Calculated properties

PET-MAD-S 1.6+D3(BJ) (machine-learned potential) run on SrPdBr6 (#166) (remark: doubtful: it relaxed to a cell whose proportions differ from the given one's by over 8%) finished: E_form = -1.25 eV per atom
SevenNet-l3i5 (machine-learned potential) run on RhCo2Al4 (R-3m) finished: E_form = -0.70 eV per atom
MACE-MPA-0+D3(BJ) (machine-learned potential) run on NaLa2TaS6 (P21/c) finished: E_form = -1.77 eV per atom
DFT-r2SCAN run on Ca2ZrSnN4 (#10) finished: E_form = -1.14 eV per atom
WC run on MgTiRhAl (#216) finished: E_form = -0.56 eV per atom
DFT-r2SCAN run on Hf2MoIn (#123) finished: E_form = -0.27 eV per atom
RPA@r2SCAN run on CsRbY2O4 (P-6m2) finished: E_form = -2.99 eV per atom
DFT-r2SCAN run on Ca2Ge2PAs3 (#5) finished: E_form = -0.62 eV per atom
DFT-PBEsol run on AgAuSn2 (#123) finished: E_form = 0.01 eV per atom
DFT-r2SCAN run on InGaB2Sb4 (#38) finished: E_form = 0.27 eV per atom
DFT-PBEsol run on NaAu3TiS4 (#215) finished: E_form = -0.61 eV per atom
DFT-PBEsol run on Rb2Na2HfS4 (#21) finished: E_form = -1.30 eV per atom
MACE-MPA-0 (machine-learned potential) run on InAl4N3As2 (#160) finished: E_form = -0.58 eV per atom
BEEF-vdW run on Sn5Se4Te (#139) (remark: doubtful: it includes the strain energy of another functional's geometry) finished: E_form = -0.39 eV per atom
SevenNet-l3i5 (machine-learned potential) run on AuHg2BSe2S2 (Pmn21) (remark: doubtful: it relaxed to a cell whose proportions differ from the given one's by over 8%) finished: E_form = -0.11 eV per atom
DFT (LDA) run on Co2NiCdN (#123) (remark: doubtful: it includes the strain energy of another functional's geometry) finished: E_form = -0.14 eV per atom
r2SCAN+D4 run on CuC2N2Se2 (#2) (remark: doubtful: it includes the strain energy of another functional's geometry) finished: E_form = 0.32 eV per atom
RPA@r2SCAN run on TaMo2VSi4 (Pmm2) finished: E_form = -0.22 eV per atom
DFT (LDA) run on Ta2RhCu (P4/mmm) finished: E_form = -0.15 eV per atom
DFT-HSE06 run on LiTi2C (#160) finished: E_form = -0.44 eV per atom
PET-OMat-S (machine-learned potential) run on InGa2B2As5 (#160) finished: E_form = 0.08 eV per atom
MACE-MPA-0+D3(BJ) (machine-learned potential) run on Li4Cl3Br (#221) finished: E_form = -1.97 eV per atom
DFT-PBEsol run on CdZn4O5 (I-4m2) finished: E_form = -1.36 eV per atom
DFT-r2SCAN run on Cd2Zn2STe3 (#156) finished: E_form = -0.55 eV per atom
RPA@r2SCAN run on Pt2B (Pnnm) (remark: doubtful: it includes the strain energy of another functional's geometry) finished: E_form = -0.22 eV per atom
DFT-r2SCAN run on Hf2InN (P63/mmc) finished: E_form = -1.13 eV per atom
DFT-PBEsol run on Rb2BaSrSb2 (P-4m2) finished: E_form = -0.68 eV per atom
SOGGA11 run on RuSi4P4 (#1) finished: E_form = -0.45 eV per atom
DFT-PBEsol run on InAl5P6 (#146) finished: E_form = -0.51 eV per atom
DFT-PBEsol run on MgHgS2 (P-4m2) finished: E_form = -0.79 eV per atom
SevenNet-0+D3(BJ) (machine-learned potential) run on CsIO3 (R3m) finished: E_form = -1.18 eV per atom [experiment: CsIO3 (phase not stated): formation enthalpy = -525.9 kJ/mol, or -1.09 eV/atom (298 K)]
PET-OMat-S (machine-learned potential) run on InGa3As2Sb2 (#160) finished: E_form = -0.16 eV per atom